## amorphous InGaZnO4 cooled from the melt at 270 K/ps, O atom (bonded to 2 In, 1 Ga and 1 Zn; 3.51 Å from the defect) at an O vacancy holding one H (charge +1; as H on metal; the missing O was bonded to 1 In, 1 Ga and 1 Zn; nearest metals Ga at 1.8 Å, Zn at 1.9 Å, In at 2.2 Å, Zn at 3.2 Å and Ga at 3.2 Å)
r2SCAN results
remark: not checked against measurements; a learned potential made the glass; without the cell's charged background, about 0.2 eV higher per unit of positive charge; with the core hole its sign may differ
initial-state ΔBE(O 1s) vs. the O mean in the defect-free film: 0.17 eV
defect-induced initial-state shift in the O 1s binding energy of the same atom: 0.11 eV